When RuCl4 (g) + 2 CH3OH (g) = Ru (s) + 2 HCHO (g) + 4 HCl (g) is calculated with RPBE//rev-vdW-DF2 (remark: this method missed its lab check, putting depositions too far uphill), the electronic reaction energy is 0.44 eV, the reaction free energy with each gas at 1 bar (200 °C) is -1.89 eV, the reaction free energy with each gas at 1 bar (300 °C) is -2.27 eV and the reaction free energy with each gas at 1 bar (400 °C) is -2.65 eV.
We ran rev-vdW-DF2 on the reaction MoO2(acac)2(g) + 4/3 AlH3(N(CH3)3)(g) → Mo(s) + 4/3 AlH2(acac)(g) + 4/3 N(CH3)3(g) + 10/3 CO(g) + 3 H2(g) (acac: acetylacetonate) (remark: this method missed its lab check, putting depositions too far uphill) and found that its electronic reaction energy is 4.57 eV, its reaction free energy with each gas at 1 bar (200 °C) is -0.77 eV, its reaction free energy with each gas at 1 bar (300 °C) is -1.72 eV and its reaction free energy with each gas at 1 bar (400 °C) is -2.67 eV.
When the reaction Rh(CH2CHCH2)(CO)2(g) + 1/2 CH3OH(g) → Rh(s) + CH3CHCH2(g) + 1/2 HCHO(g) + 2 CO(g) is calculated with RPBE//rev-vdW-DF2 (remark: this method missed its lab check, putting depositions too far uphill), the electronic reaction energy is 1.30 eV, the reaction free energy with each gas at 1 bar (200 °C) is -0.20 eV, the reaction free energy with each gas at 1 bar (300 °C) is -0.48 eV and the reaction free energy with each gas at 1 bar (400 °C) is -0.76 eV.